Computed values

compound & space group & theory & result \\
\hline
LaMg4Ru & Pmma & DFT (r2SCAN) & nearest neighbours (La–Ru) 2.38 Å; nearest neighbours (Mg–Ru) 2.75 Å; nearest neighbours (Mg–Mg) 2.90 Å \\
rhombohedral Sr2CaPd8Pt intermetallic & R-3m & DFT (r2SCAN) & nearest neighbours (Pd–Pd) 2.70 Å; nearest neighbours (Pd–Pt) 2.75 Å; nearest neighbours (Sr–Pd) 3.11 Å; nearest neighbours (Ca–Pd) 3.13 Å \\
hexagonal hafnium iron carbide (HfFeC) & P-62m & DFT (r2SCAN) & nearest neighbours (Fe–C) 2.14 Å; nearest neighbours (Hf–C) 2.42 Å \\
gamma-MgH2 & Pbcn & DFT (r2SCAN) & nearest neighbours (Mg–H) 1.91 Å \\
trigonal lutetium cobalt iodide (LuCoI) & P-3m1 & r²SCAN+rVV10 & nearest neighbours (Co–Co) 2.27 Å; nearest neighbours (Lu–Co) 2.85 Å; nearest neighbours (Lu–I) 3.09 Å \\
tetragonal barium holmium manganese oxide (Ba5Ho8Mn4O21) & I4/m & r²SCAN+U & nearest neighbours (Mn–O) 2.03 Å; nearest neighbours (Ho–O) 2.25 Å; nearest neighbours (Ba–O) 2.64 Å \\
Ra2BiNbO6 & R-3 & DFT (r2SCAN) & nearest neighbours (Nb–O) 2.00 Å; nearest neighbours (Bi–O) 2.35 Å; nearest neighbours (Ra–O) 2.95 Å \\
tetragonal Mn4CoPt15 intermetallic & P4/mmm & DFT (r2SCAN) & nearest neighbours (Co–Pt) 2.73 Å; nearest neighbours (Pt–Pt) 2.73 Å; nearest neighbours (Mn–Pt) 2.76 Å \\
hexagonal titanium chromium boride (TiCrB4) & P6/mmm & DFT (r2SCAN) & nearest neighbours (B–B) 1.74 Å; nearest neighbours (Cr–B) 2.30 Å; nearest neighbours (Ti–B) 2.37 Å \\
orthorhombic potassium sodium strontium chloride (KNaSrCl4) & Imma & r²SCAN+rVV10 & nearest neighbours (Na–Cl) 2.74 Å; nearest neighbours (Sr–Cl) 2.84 Å; nearest neighbours (K–Cl) 2.99 Å \\
NaCd2ScCl8 & P2/m & r²SCAN+rVV10 & nearest neighbours (Sc–Cl) 2.47 Å; nearest neighbours (Cd–Cl) 2.56 Å; nearest neighbours (Na–Cl) 2.66 Å \\
CaLa9Sn2 & P4/mmm & DFT (r2SCAN) & nearest neighbours (La–La) 3.53 Å; nearest neighbours (La–Sn) 3.55 Å; nearest neighbours (Ca–La) 3.62 Å \\
tetragonal AcSeI & P4/nmm & r²SCAN+rVV10 & nearest neighbours (Ac–Se) 3.10 Å; nearest neighbours (Ac–I) 3.57 Å \\
rhombohedral Fr5CuBi2 intermetallic & R-3m & r²SCAN+rVV10 & nearest neighbours (Cu–Bi) 2.56 Å; nearest neighbours (Fr–Cu) 3.89 Å; nearest neighbours (Fr–Bi) 3.93 Å; nearest neighbours (Fr–Fr) 4.10 Å \\
monoclinic Sr3Ni2Ga3 intermetallic & C2/m & DFT (r2SCAN) & nearest neighbours (Ni–Ga) 2.35 Å; nearest neighbours (Sr–Ni) 2.88 Å; nearest neighbours (Sr–Ga) 3.35 Å \\
La2NiGe2 & C2/m & DFT (r2SCAN) & nearest neighbours (Ni–Ge) 2.45 Å; nearest neighbours (La–Ni) 2.98 Å; nearest neighbours (La–Ge) 3.02 Å \\